Calculated properties

Compound	Symmetry	Case	Functional	Remark	Result
second transition state in the aqueous cleavage of the Zr-N bond of Zr(OH)3-NHZr(OH)3 (a cluster model of the oxidised surface of a nitride of Zr) by HF2⁻	-	3 further explicit waters, etchant at 1 mol/L, a path on which the metal first binds the new group; at this point: Zr-F forms	B3LYP-D4/C-PCM	-	length of the Zr–N bond to the leaving group 2.293 Å; unsigned wavenumber of the imaginary mode 124 cm-1; length of the partially formed Zr-F bond 2.970 Å; angle θ between the incipient bond and the bond to the leaving group (LG) 94 deg
fluorinated silica glass (SiOF) at 7 at.% F (simulated as Si₃₆F₈O₆₈)	-	reaction Si-O + HBr → Si-Br + H-O of one molecule with one Si-O bond, encounter complex before reaction at one typical 1.62 Å bond, first shell of attacked Si: 4 O, of departing O: 2 Si, angle at O 150°	r2SCAN+rVV10	the glass is a bond-switching model	net charge on the attacked Si by Bader partitioning 3.28 e; q_Bader(leaving O) -1.64 e; QTAIM charge of the molecule's Br atom -0.14 e; Bader charge of the transferred hydrogen 0.18 e
IrAl (CsCl-type), defect-free bulk	-	strained along the (112) normal at 0 K, transverse cell clamped, shear-free, in the smallest cell so no slip can occur	r2SCAN	not checked against measurements	theoretical strength σ_th (maximum normal stress in tension) 35.1 GPa
Ti-substituted Pca2₁ Hf₀.₅Zr₀.₅O₂, 12.5% of cation sites	-	(001)-oriented film at 0% biaxial strain, single Hf₁₄Zr₁₄Ti₄O₆₄ special quasirandom structure	r2SCAN+rVV10	-	mean bond length around Ti 2.011 Å
OH-terminated m-HfO₂(-111) (terminal OH: 2.3 nm⁻², bridging OH: 2.3 nm⁻²)	-	Br atom (in Br3Si; bonded to Si) of reacted SiBr4 (split into Br3Si (on Hf and O) and Br (on Hf)), θ = 0.76 nm⁻²	r2SCAN ΔSCF on r2SCAN+rVV10 geometries	its lab check passed, but had no case like this; other products may be lower	Br 3d5/2 core-level binding energy (CLBE, from the surface's pre-adsorption vacuum level, aligned to one measured peak) 73.88 eV
clean (111) surface of Cu₂O	-	surface O atom (bonded to 3 Cu, and to Si of the adsorbate; 0.1 Å above the adsorbate-free surface's top heavy atom) beside reacted SiH2I2 (split into H2ISi (on Cu and O) and I (on Cu)), θ = 0.81 nm⁻²	PBEsol ΔSCF on r2SCAN+rVV10 geometries	its lab check passed, but had no case like this; another termination may be more stable; the surface is metastable, as it has a lower form; includes a rearrangement of the slab; other products may be lower	O 1s core-level binding energy (CLBE, from the surface's pre-adsorption vacuum level, aligned to one measured peak) 537.24 eV; O 1s relative binding energy (substrate line set to zero) 1.23 eV
hydroxylated m-ZrO₂ ((-111)) with surface densities of 2.3 terminal OH, 2.3 bridging OH and 2.3 H₂O per nm²	-	reaction O-H* + SiH3(NiPr2) → O-SiH3* + HNiPr2 (first ligand exchange), lateral cell area of 1.33 nm²	r2SCAN+rVV10	not checked against measurements	E(separated products, best site found) − E(separated reactants) -1.00 eV
ZnO (zinc oxide)	P6₃mc, No. 186	WZ structure, constant hydrostatic P = 4 GPa, tension ∥ [2-1-10], other σ_ij relaxed, σ and ε referenced to the hydrostatic state at P	r2SCAN	-	d_min(Zn–O) at peak stress (neighbor pairs of the unstrained lattice) 1.99 Å; max. Zn-O interatomic distance at max. stress (zero-strain neighbor list) 1.99 Å
ion-pair production in the gas phase (e + ZnCl(OAc) → Zn(OAc)⁺ + Cl⁻ + e)	-	-	CCSD(T)//ωB97X-D3(BJ)	not checked against measurements	thermochemical threshold E_th(0 K) 8.91 eV
A-lanthanum oxide	-	oxygen self-interstitial, spin magnetic moments of 0 and 1 μB in charge states +2 and +1, respectively, metastable in charge state +1	HISS	one charge is never the lowest (negative U)	mass-weighted lattice relaxation ΔQ between the +2 and +1 charge states 5.91 amu^½ Å; largest atom displacement on changing charge state, +2/+1 0.67 Å
amorphous In-Ga-Zn-O (In:Ga:Zn = 2:3:1)	-	Ga atom (bonded to 4 O; 3.62 Å from the defect) at an O vacancy holding one H (charge +1; as H on metal; the missing O was bonded to 3 In and 1 Ga; nearest metals In at 2.3 Å, In at 2.4 Å, Ga at 2.4 Å, In at 2.5 Å and Ga at 2.8 Å)	r2SCAN	such values missed their lab check; a learned potential made the glass	⁷¹Ga C_Q 15.3 MHz; quadrupolar asymmetry 0.50
amorphous Ga-Zn oxide (Ga:Zn = 1:5)	-	O atom (neighbours Ga at 1.84 Å (which has 4 O), Zn at 1.91 Å (3 O), Zn at 1.99 Å (4 O); 3.03 Å from the defect) at an O vacancy (charge +2; the missing O was bonded to 1 Ga and 3 Zn; nearest metals Zn at 2.3 Å, Zn at 2.4 Å, Zn at 2.5 Å, Ga at 3.1 Å and Zn at 3.4 Å)	HSE06 ΔSCF on r2SCAN geometries	not checked against measurements; a learned potential made the glass; includes a lasting rearrangement of the glass; without the cell's charged background, about 0.2 eV higher per unit of positive charge	ΔE_B(O 1s) with respect to the pristine-film O average 0.51 eV
elementary step Ni(CH₂CHCH₂)₂* → Ni(CH₂CHCH₂)(CH₂CCH₂)* + H* on the Si termination of NiSi₂(111) at 15.6 nm⁻² Ni precoverage	-	lateral cell area: 1.15 nm²	optB88-vdW//rev-vdW-DF2	the same calculation in rev-vdW-DF2 missed its lab check on clean surfaces' barriers; it binds differently on the clean surface	change in apparent activation energy relative to the clean surface, both measured from the gas phase 0.17 eV
AlAs	F-43m	under a constant hydrostatic tension of 2 GPa, in tension along [100], other stresses relaxed, stress and strain counted from the hydrostatic state	r2SCAN	-	stiffness of the softest long-wavelength acoustic mode at a tensile strain of 30% 4.2 GPa
reaction Al(CH3CH(CH2)CH3)3(g) + 3 Cu(P(CH3)3)Cp(g) → Cu3Al(s) + 3 CpH(g) + 3 CH3C(CH2)CH3(g) + 3 P(CH3)3(g)	-	-	RPBE//rev-vdW-DF2	this method missed its lab check, putting depositions too far uphill	electronic energy change of the reaction, ΔE -0.48 eV; Gibbs free energy change at 200 °C for gaseous reactants and products each at 1 bar -4.26 eV; Gibbs free energy change at 300 °C for gaseous reactants and products each at 1 bar -4.97 eV; Gibbs free energy change at 400 °C for gaseous reactants and products each at 1 bar -5.66 eV
pristine Ta(110)	-	surface Ta atom (bonded to H and 10 Ta, and to Si of the adsorbate; 0.1 Å above the adsorbate-free surface's top heavy atom) beside the adsorbed product of the step SiH4 → SiH3* + H*, θ = 0.81 nm⁻²	RPBE ΔSCF on r2SCAN+rVV10 geometries	its lab check passed, but had no case like this; the product may have lower forms	BE(Ta 4f7/2) relative to the Fermi edge with single-line experimental calibration 21.85 eV; Ta 4f7/2 relative binding energy (substrate line set to zero) 0.28 eV
pristine Ag(111)	-	ordered monolayer of the phosphonic acid C18H39O3P (R-PO(OH)2 → RPO3* + H2, R = octadecyl), 3.97 × 10¹⁴ molecules/cm², 2 per cell	BEEF-vdW on rev-vdW-DF2 geometries	not checked against measurements	SAM formation energy per molecule vs the unfunctionalized surface and gas-phase precursor (negative if exothermic) -0.52 eV; work function of the surface without the monolayer 4.67 eV
initially bare, fully dehydroxylated (siloxane-bridged) α-quartz SiO₂(0001) after loss of 2.8 O/nm² and uptake of 2 F per O lost	-	A = 1.44 nm² per surface cell	r2SCAN+rVV10	-	broken back-bond count per simulation cell 0
the reaction Co(iPr-amd)2* → Co(CH3CH(CH3)NC(CH2)NCH(CH3)CH3)(iPr-amd)* + H* on Si-terminated CoSi2(111) precovered with 2.0 N(CH3)2 per nm²	-	1.49 nm² cell, iPr-amd: N,N'-diisopropylacetamidinate	harmonic transition-state theory on RPBE//rev-vdW-DF2	may be too fast, as any rise to the separated fragments isn't counted; may be bound too weakly, as this method favours another spin	base-10 logarithm of the reaction probability per incident gas molecule at 300 °C, if not blocked by the layer -33.7
β-Si3N4(0001) with 6.0 NH2 and 6.0 NH per nm²	-	etch step (*N)SiF3 + H(g) → *N• + SiHF3(g) (H• breaking the last Si-N back bond, from the Si side; once the site has reacted with 2 HF), 1.50 nm² cell	r2SCAN+rVV10	-	ZPE correction to E_ads (before reaction) 0.06 eV; ZPE(separated products) − ZPE(separated reactants) 0.16 eV
outward hopping of F atoms at the NiSi(010) surface with Ni/Si termination	-	b < a < c, F adlayer at 5.2 nm⁻² (3/cell), most weakly held adatom, most stable subsurface site (≤ 2.15 Å) to most stable surface site, coadsorbed atoms left on the surface	RPBE on rescaled rev-vdW-DF2 geometries	not checked against measurements; a host atom moved far off its site; metastable, as a structure with a displaced host atom lies lower; the saddle leads to a state with a displaced host atom; not the effective barrier, as the route passes a lower minimum that would trap the atom	transition-state energy relative to the initial state, excluding zero-point energy 0.11 eV
N dangling bond (back-bonded to two Si atoms) with added F near the Si₃N₄/Si(001) interface	-	0.4 Å deep in a-Si₃N₄, measured from interface 1	HSE06	one site in one model; its depth differs with its charge	total spin magnetic moment (q = 0) 0.00 μ_B; distance from the F atom to its nearest bonded neighbor, N, in the 0 charge state 1.425 Å; intrinsic atomic orbital (IAO) partial charge of F in charge state 0 -0.24 e
surface reaction O₂(ad) → 2 O(ad) on Ru(0001) with coadsorbed CO (5.9 nm⁻²)	-	lateral cell area: 1.02 nm²	optB88-vdW//rev-vdW-DF2	not checked against measurements; an adsorbed state may be short-lived	reaction energy E_rxn, non-interacting separate adsorbates -3.55 eV
a single Ni adatom on Pt(111)	-	-	r2SCAN+rVV10	this method missed its lab check on metal adatoms; the program warned about an electronic state	adatom adsorption energy E_ads (gas-phase atom as zero, negative if bound) -4.183 eV